| crystal | space group | system | functional | result |
|---|---|---|---|---|
| rhombohedral tantalum(IV) sulfide | R-3m | - | rVV10 | DOS near E_F (about ±0.2 eV) 0.479 states/eV per atom |
| orthorhombic rubidium tetrafluoroborate | Cmcm | B-site Zn, 1 of 6 replaced | PBE+D3 | net μ_spin per cell 1 μB; maximum atom-resolved spin moment 0.209 μB |